PET-OMat-S (machine-learned potential) run on In3PAs2 in Imm2, #44 finished: elastic Debye temperature θD = 252.7 K